{"compound": "cubic AlGa3P4", "space_group": "P-43m", "system": "interstitial K atom (K_i), alloy with an ordered atomic arrangement", "method": "DD-RSH-CAM", "nearest-neighbour K–Al distance, charge state +1 [Å]": 2.63}